Computed values

We ran r2SCAN with HSE06 band edges on a phosphorus-on-sulfur substitution in antifluorite disodium sulfide (space group Fm-3m) and found that its unpaired electron number in the q = +2 state is 1, its unpaired electron number in the q = +1 state is 2, its unpaired electron number in the q = 0 state is 1 and its unpaired electron number in the q = -1 state is 0.00.
When a nitrogen-on-oxygen substitution in V2Te2O9 (space group P2_1/c) (4e site (0.19, 0.64, 0.95)) is calculated with r2SCAN with HSE06 band edges, the unpaired electron number in the q = +3 state is 0.00, the unpaired electron number in the q = +2 state is 1, the unpaired electron number in the q = +1 state is 0.00 and the unpaired electron number in the q = -1 state is 0.00.